Fe substituting for Sr in rock salt strontium telluride was studied in r²SCAN+rVV10 with HSE06 band edges, where its zero phonon line (hole capture at charge -1) equals 1.68 eV, its relaxation energy (hole capture at charge -1) equals 0.32 eV, its emission peak if radiative (hole capture at charge -1) equals 1.36 eV and its emission width at 300 K (hole capture at charge -1) equals 0.31 eV.